DFT results

- OH-terminated α-cristobalite SiO2(101) bearing 4.9 single Si–OH groups per square nanometer, C atom (in C6H18N3Zr; bonded to 3 H and C; one of 2 alike) of the adsorbed product of the step O-Zr(NEtMe)3* + NH3 → O-Zr(NH2)(NEtMe)2* + HNEtMe (earlier: Zr(NEtMe)4 binds at O-H and loses NEtMe as HNEtMe), adsorbed at an areal density of 0.61/nm²: r2SCAN ΔSCF on r2SCAN+rVV10 geometries (remark: its lab check passed, but had no case like this; the product may have lower forms) C 1s binding energy (referenced to the vacuum level of the adsorbate-free surface, calibrated to one measured line) 289.80 eV
- baddeleyite-type hafnia, hydrogen in an interstitial position neighboring substitutional yttrium on the hafnium site, total magnetization (μB): 1 for q = -1, 0 for q = -2, metastable minimum for q = -2: DD-r2SCAN (remark: one charge is never the lowest (negative U); a lower electronic state was found; the pair isn't bound at some charges; the host also self-traps holes; such values missed their lab check) Eem for hole capture at q = -2 (vertical, if radiative) 5.47 eV